crystal & system & theory & remark & result \\
\hline
solution-phase Si–Br scission by NH$_{3}$ (halogen-etched silicon model cluster Si(SiH$_{3}$)$_{3}$–Br, water as solvent) & microsolvated by 3 extra waters, 1 mol/L etchant, associative route & r2SCAN-D4/SMD//B3LYP-D4 & this method missed its lab check; no saddle was found, so a constrained structure stands in for it & Gibbs energy of the second transition state relative to the separated reactants (Si-Br breaks, 25 °C) 26.3 kJ/mol \\
Si–O bond scission in Si(OH)$_{2}$F-OSi(OH)$_{3}$, a molecular model of SiO$_{2}$, via acidic hydrolysis with H$_{3}$O⁺ in water & microsolvated by 4 extra waters, 1 mol/L etchant, associative route & ωB97M-V/C-PCM//B3LYP-D4 & this method missed its lab check; in ωB97M-V/SMD it lies below a neighboring minimum, so is no barrier from that side; probably too high, as the hydronium must stay beside the bond & Gibbs energy of the second transition state relative to the separated reactants (H transfer, 25 °C) 53.7 kJ/mol \\
HF/H$_{3}$O⁺-mediated cleavage of the Zr–N bond in aqueous solution (oxidised zirconium nitride surface modelled as a ZrF$_{3}$-NHZr(OH)$_{3}$ cluster) & 3 extra explicit H2O, [preassociated etchant] = 1 M, via initial coordination of the entering group to the metal & PBE0-D3(BJ)/SMD//B3LYP-D4 & this method missed its lab check; includes the metal's uptake of water; the metal may hold too few waters; forms with a further bridge, which can be much lower, were left out & Gibbs energy of the second transition state relative to the separated reactants (Zr-N breaks, 25 °C) -152.5 kJ/mol \\
aqueous Si-N bond scission in Si(NHSiH$_{3}$)$_{2}$F-NHSiH$_{3}$ (a cluster representing silicon nitride) by HF in the presence of H$_{3}$O⁺ & associative reaction path, 1 M etchant as a preformed complex, 3 added explicit waters & r2SCAN-D4/SMD//B3LYP-D4 & this method missed its lab check; in ωB97M-V/SMD it lies below a neighboring minimum, so is no barrier from that side & Gibbs energy of the second transition state relative to the separated reactants (H transfer, 25 °C) -17.5 kJ/mol \\
the aqueous cleavage of the Si-O bond of Si(OH)2-O in the ring Si(OH)2O(SiH2O)4 (a cluster model of SiO2) by HF with HCl & 3 further explicit waters, etchant at 1 mol/L, its parts already together, associative path & r2SCAN-D4/SMD//B3LYP-D4 & this method missed its lab check; in ωB97M-V/SMD it lies below a neighboring minimum, so is no barrier from that side & Gibbs energy of the second transition state relative to the separated reactants (H transfer, 25 °C) 34.7 kJ/mol \\
the aqueous cleavage of the Si-N bond of Si(OH)2F-NHSiH3 (a cluster model of silicon nitride) by HO2⁻ (keeping its O-O bond) & 3 further explicit waters, etchant at 1 mol/L, associative path & PBE0-D3(BJ)/SMD//B3LYP-D4 & this method missed its lab check; in ωB97M-V/SMD it lies below a neighboring minimum, so is no barrier from that side & Gibbs energy of the second transition state relative to the separated reactants (H transfer, 25 °C) 3.9 kJ/mol \\
aqueous hydrolysis of the silicon–nitrogen bond by H2O in silicon nitride modeled as the Si(OH)$_{3}$-NHSiH$_{3}$ cluster & 1 extra explicit H2O, pure water, associative mechanism & LC-ωPBE-D3(BJ)/SMD//B3LYP-D4 & this method missed its lab check; in ωB97M-V/SMD it lies below a neighboring minimum, so is no barrier from that side & Gibbs energy of the second transition state relative to the separated reactants (Si-N breaks, 25 °C) 31.3 kJ/mol \\
the aqueous cleavage of the Si-O bond of Si(GeH3)3-OH (a cluster model of SiGe) by water & 3 further explicit waters, in pure water, associative path & LC-ωPBE-D3(BJ)/SMD//B3LYP-D4 & this method missed its lab check; in ωB97M-V/SMD it lies below a neighboring minimum, so is no barrier from that side & Gibbs energy of the second transition state relative to the separated reactants (Si-O breaks and H transfer, 25 °C) 86.7 kJ/mol \\
HF(aq) cleavage of Si-O in Si(C$_{6}$H$_{5}$)(OH)$_{2}$-OSiH$_{3}$, a model cluster for a low-k film or a monolayer of silane & microsolvated by 3 extra waters, 1 mol/L etchant, associative route & LC-ωPBE-D3(BJ)/SMD//B3LYP-D4 & this method missed its lab check; in ωB97M-V/SMD it lies below a neighboring minimum, so is no barrier from that side & Gibbs energy of the second transition state relative to the separated reactants (H transfer, 25 °C) 38.8 kJ/mol \\
neutral Si–N bond hydrolysis in SiF$_{3}$–N(CH$_{3}$)$_{2}$ (SiCN cluster model) in water & neat H₂O, associative path, 3 added explicit H₂O & PBE0-D3(BJ)/SMD//B3LYP-D4 & this method missed its lab check; in ωB97M-V/SMD it lies below a neighboring minimum, so is no barrier from that side; a structure keeps a stray imaginary mode & Gibbs energy of the second transition state relative to the separated reactants (H transfer, 25 °C) 26.3 kJ/mol \\
Si-Si bond-breaking attack of OH⁻(aq) on the Si(SiH$_{3}$)(OH)$_{2}$-SiH$_{3}$ cluster model of silicon & microsolvated by 4 extra waters, 1 mol/L etchant, associative route & LC-ωPBE-D3(BJ)/SMD//B3LYP-D4 & this method missed its lab check; in ωB97M-V/SMD it lies below a neighboring minimum, so is no barrier from that side & Gibbs energy of the second transition state relative to the separated reactants (Si-Si breaks, 25 °C) 26.6 kJ/mol \\
Si(CH$_{2}$CH$_{2}$CF$_{3}$)(CH$_{3}$)$_{2}$-OSiH$_{3}$ cluster (model of a silylated oxide or low-k film) undergoing Si-O bond scission by H$_{3}$O⁺ acid hydrolysis in water & microsolvated by 3 extra waters, 1 mol/L etchant, associative route & ωB97M-V/SMD//B3LYP-D4 & this method missed its lab check; in ωB97M-V/SMD it lies below a neighboring minimum, so is no barrier from that side; probably too high, as the hydronium must stay beside the bond & Gibbs energy of the second transition state relative to the separated reactants (Si-O breaks, 25 °C) 92.7 kJ/mol \\
the aqueous cleavage of the Si-Ge bond of SiH(GeH3)2-GeH3 (a cluster model of SiGe) by OH⁻ with N(CH3)4⁺ & 3 further explicit waters, etchant at 1 mol/L, its parts already together, associative path & r2SCAN-D4/SMD//B3LYP-D4 & this method missed its lab check; no saddle was found, so a constrained structure stands in for it & Gibbs energy of the second transition state relative to the separated reactants (Si-Ge breaks, 25 °C) 45.9 kJ/mol \\
the aqueous cleavage of the Ti-N bond of TiF3-NHTi(OH)3 (a cluster model of the oxidised surface of a nitride of Ti) by H3PO4 & 3 further explicit waters, etchant at 1 mol/L, a path on which the metal first binds the new group & LC-ωPBE-D3(BJ)/SMD//B3LYP-D4 & this method missed its lab check; no saddle was found, so a constrained structure stands in for it; includes the metal's uptake of water; the metal may hold too few waters; forms with a further bridge, which can be much lower, were left out & Gibbs energy of the second transition state relative to the separated reactants (Ti-N breaks, 25 °C) -68.6 kJ/mol \\
hydrolysis of the Si–O bond of Si(CH$_{3}$)$_{2}$(OH)-OH (a low-k organosilicate cluster model) in aqueous solution & neat H₂O, associative path, 3 added explicit H₂O & ωB97M-V/SMD//B3LYP-D4 & this method missed its lab check; in ωB97M-V/SMD it lies below a neighboring minimum, so is no barrier from that side & Gibbs energy of the second transition state relative to the separated reactants (H transfer, 25 °C) 122.6 kJ/mol; Gibbs energy of the third transition state relative to the separated reactants (H transfer, 25 °C) 125.8 kJ/mol \\
Si(NH$_{2}$)$_{3}$-N(SiH$_{3}$)$_{2}$ + NH$_{4}$⁺/HF$_{2}$⁻ reaction in water (Si–N cleavage, silicon nitride cluster model) & associative reaction path, 1 M etchant as a preformed complex, 3 added explicit waters & r2SCAN-D4/SMD//B3LYP-D4 & this method missed its lab check & Gibbs energy of the second transition state relative to the separated reactants (H transfer, 25 °C) -26.2 kJ/mol; Gibbs energy of the third transition state relative to the separated reactants (Si-F forms, 25 °C) -13.6 kJ/mol \\